Calculated properties

According to DFT-PBEsol, MgZr<sub>2</sub>Sn in I4/mmm, No. 139 has a density of states N(E) averaged over approximately E<sub>F</sub> ± 0.2 eV of 0.605 states/eV per atom, a ⟨v<sub>F</sub>⟩ of 4.242 10⁵ m/s, a G<sub>Hill</sub> of 51.14 GPa, an E<sub>VRH</sub> of 130.1 GPa, a C11 of 137.1 GPa and a C12 of 78.17 GPa.
According to DFT-HSE06, ZnPt<sub>5</sub> in C2/m, No. 12 has an E<sub>form</sub> of -0.3 eV/atom.
At the DFT-HSE06 level, Ba<sub>3</sub>SrO<sub>4</sub> in Cmmm, No. 65 shows a theoretical bandgap of 3.4 eV.
According to MACE-MPA-0 (machine-learned potential), ZrTaAlC in P-6m2, No. 187 has a B<sub>0</sub> of 149 GPa.
At the PBEsol+D3(BJ) level, Ba<sub>2</sub>AuAs in Fm-3m, No. 225 (in the Ba<sub>2</sub>AuSb lattice) (remark: without LO-TO splitting) shows a highest optical phonon frequency at Γ of 96 cm-1.
At the DFT-r2SCAN level, CdHgTe<sub>2</sub> in R3m, No. 160 shows an E<sub>form</sub> of -0.4 eV/atom.
According to DFT-r2SCAN, SnPbSi<sub>2</sub>Se<sub>6</sub> in P312, No. 149 has a theoretical minimum direct energy gap of 0.941 eV.
At the DFT-HSE06 level, Ca<sub>2</sub>AlCoO<sub>5</sub> in P1, No. 1 (remark: not the ground state; doubtful: it includes the strain energy of another functional's geometry) shows an excess enthalpy over a mechanical mixture of Ima2 Ca<sub>2</sub>Al<sub>2</sub>O<sub>5</sub> and Ima2 Ca<sub>2</sub>Co<sub>2</sub>O<sub>5</sub> of -4.717 meV/atom.
According to optB88-vdW, Zn2PbSiN4 in Pm (remark: doubtful: it includes the strain energy of another functional's geometry) has an E<sub>form</sub> of -0.2 eV/atom.
According to optB88-vdW, Hf4AlSnC2 in P-6m2 (remark: doubtful: it includes the strain energy of another functional's geometry) has an E<sub>form</sub> of -0.8 eV/atom.
At the mBEEF level, ScPdCuZn in F-43m, No. 216 shows a density of states N(E) averaged over approximately E<sub>F</sub> ± 0.2 eV of 0.487 states/eV per atom and a ⟨v<sub>F</sub>⟩ of 6.542 10⁵ m/s.
At the HSE06+D3 level, Ag<sub>2</sub>TeI<sub>6</sub> in P-31m, No. 162 shows a volume per atom of 38 Å3/atom.